First-principles data

| Compound | Symmetry | Functional | Average electron effective mass [m₀] |
|---|---|---|---|
| Al5N2P3 | #44 | r2SCAN | 0.41 |